With HSE06, we obtain for Al substituting for Ga together with added F near the amorphous SiO₂/amorphous InGaZnO₄ interface (structural model 2) (depth in a-InGaZnO₄ = 2.3 Å, relative to interface 1) (remark: one site in one model; includes a wider rearrangement of the stack; its depth differs with its charge; not checked against measurements) a binding energy (positive if bound) relative to a free F atom (Fermi level at the VBM of amorphous InGaZnO4) of 4.61 eV.